the reaction Al(CH3CH(CH2)CH3)2(Cp)* → Al(CH3CH(CH2)CH3)(Cp)* + CH3CH(CH2)CH3* on Al-terminated RuAl(100) was studied in optB88-vdW//rev-vdW-DF2 (remark: this method puts whole depositions too far uphill), where its reaction energy (each species adsorbed separately) equals 0.01 eV.
Within rev-vdW-DF2 with HSE06 band edges, an interstitial titanium atom in ZnInGaO4 (#160) (chemical potentials referenced to the elemental phases) (remark: a lower state may be missing; an unsure finite-size correction; the guest may have taken a host atom's site; not checked against measurements) is found to have a formation energy with Fermi level in mid gap of -4.67 eV and a most stable charge with Fermi level in mid gap of 4 e.